Cs3Rb3TeSe5 [P31m], 2 + 2 superlattice / r²SCAN / median optical transition energy: 6.167 eV